Simulation summary

vacuum-separated ZrO₂ (111) slab containing 5 cation planes and constructed from the non-centrosymmetric orthorhombic structure (space group Pca2_1), top and bottom surfaces each with 1 adsorbed HCl per 46 Å² cell, polar direction c by one-shot HSE06 on r²SCAN+rVV10 orbitals and geometries (remark: not checked against measurements; it may have no barrier to the lower form; sensitive to the arrangement of H; only metastable; the k-mesh can miss a band edge) => depth of the bulk conduction band minimum below the vacuum level of the positive polar face 2.68 eV